Calculated properties

Within r2SCAN, AlB2-type ScB2 (space group P6/mmm) (+3% uniaxial strain along [0001]) is found to have a density of states within about 0.2 eV of the Fermi energy of 0.301 states/eV per atom, an average electron speed at the Fermi level of 6.202 10⁵ m/s, an energy relative to the unstrained structure of 10.53 meV atom⁻¹ and a uniaxial normal stress (compression negative) of 10.85 GPa.

Within HSE06, La2IrAg (space group R3m) is found to have a calculated VBM–CBM gap of 0.00 eV.

In3GaN2SbP (space group Cm) was studied in r2SCAN, where its formation energy equals -0.01 eV atom⁻¹.

LaCoAgSi2 (space group F222) was studied in PBEsol, where its density of states within about 0.4 eV of the Fermi energy equals 0.678 states/eV per atom, its spin polarisation near the Fermi level equals -34.06 %, its Γ-point frequency of the computational cell's topmost phonon branch equals 353.0 cm-1, its maximum local spin moment equals 1.004 μ_B and its energy of mixing ΔE_mix (reference states: LaAg2Si2 and LaCo2Si2, both in space group I4/mmm) equals 148.4 meV atom⁻¹.

Within PBEsol, AgSnBr3 (space group P1) is found to have a mean atomic volume of 33.9 Å^3/atom.

Within r2SCAN, VW3CN3 (space group P-6m2) is found to have a mean atomic volume of 9.8 Å^3/atom.

ordered BaZr0.5Ti0.5O3 (space group Fm-3m) (-1.5% uniaxial strain along [111]) was studied in optB88-vdW, where its mean atomic volume equals 14.0 Å^3/atom.

Sn2GeSi7 (space group R3m) was studied in MACE-MPA-0 (machine-learned potential), where its mean atomic volume equals 23.5 Å^3/atom.

Li2InGaSe4 (space group I-4) was studied in SCAN+rVV10, where its mean atomic volume equals 24.3 Å^3/atom.

LuAgOSe (space group P4/nmm) was studied in HSE03, where its calculated VBM–CBM gap equals 1.61 eV.

Within r²SCAN+D4, Cs2SrCdCl6 (space group Fm-3m) (-0.8% biaxial strain in the (110) plane) is found to have a lowest Γ-point phonon frequency excluding acoustic modes (imaginary reported as negative) of -32.68 cm-1, an average high-frequency dielectric constant of 2.754 and an orientationally averaged refractive index in the long-wavelength limit of 1.659.

aluminum niobate (space group Pnc2) was studied in HSE06 (remark: without LO-TO splitting), where its highest-frequency Γ mode without LO–TO splitting equals 897 cm-1.